Computed values

Calculations on tetragonal Co1 Fe1 V6 in P4/mmm with r2SCAN+SOC yield a magnetic anisotropy constant of 0.013 MJ/m³ and a magnetic anisotropy energy of 0.0010 meV per magnetic atom.

With GW (G₀W₀@HSE06), we obtain for Cu2HgSnTe3Se in Cm a calculated band gap of 0.4 eV.

Calculations on HfNiPdPt in Pmmm with r²SCAN yield a field gradient Vzz (Pt) of -14.6 ×10²¹ V/m² and a field gradient's asymmetry (Pt) of 0.30.

Calculations on a Zn(0001) coating on Ti-terminated CaTiO3(010) with r2SCAN+rVV10 (remark: this method failed a lab check: a work of adhesion's change between two substrates) yield a contact angle of 88 degrees.

Calculations on monoclinic Au1 Rb1 S1 Se2 in C2/c with r2SCAN+rVV10 yield a quadrupole coupling size (Au) of 648 MHz and a highest NQR line (Au) of 324 MHz.

With HSE06 with a spin-orbit shift, we obtain for BiTeCl on In2Se3-oct a calculated lower sheet's gap of 1.504 eV and a calculated upper sheet's gap of 1.337 eV.

Calculations on tetragonal Ga1 Ni2 Pt1 in P4/mmm with r2SCAN+SOC yield an orbital moments (spins along c, Ni) of 0.025 μB, an orbital moments (spins along c, Ga) of -0.002 μB, an orbital moments (spins along a, Ni) of 0.009 μB and an orbital moments (spins along a, Ga) of 0.002 μB.

With revTPSS, we obtain for bcc Rb an isotropic shear modulus of 0.955 GPa, an isotropic Young's modulus of 2.56 GPa, an isotropic Poisson's ratio of 0.338, an elastic constant C11 of 3.0 GPa, an elastic constant C12 of 2.5 GPa and an elastic constant C13 of 2.5 GPa. Experimentally, it has a shear modulus of 0.91 GPa (bcc, 298 K), a Young's modulus of 2.4 GPa (bcc, 298 K), a Poisson's ratio of 0.3 (bcc), a C11 of 2.89 GPa (single crystal, 298 K) and a C12 of 2.44 GPa (bcc).

Calculations on triclinic C19H18N2 in P-1 with r2SCAN+rVV10 shifted to the HSE06 gap yield a Abbe number of 9.0.

With r²SCAN, we obtain for recoil-free γ-ray resonance absorption by iridium-193 in rhombohedral Ir1 Pt2 Sn4 in R-3m a quadrupole splitting (Ir) of -3.22 mm/s, a field gradient Vzz (Ir) of -20.9 ×10²¹ V/m² and a field gradient's asymmetry (Ir) of 0.00.

Calculations on monoclinic Ca1 Cl8 Ir1 Na2 in P2/m with r2SCAN+rVV10 shifted to the HSE06 gap yield a direct absorption at 589 nm of 10 per μm.

Calculations on Mg2Cr2O7 in C2/m with r2SCAN+U shifted to the HSE06 gap yield a refractive index at 589 nm of 1.52.